PET-OMat-S (machine-learned potential) gives neutral interstitial Au in Au2Ni3Sn2 (R-3m, No. 166) (28-site supercell, all Δμ = 0 relative to the elemental phases) a formation enthalpy of 1.23 eV.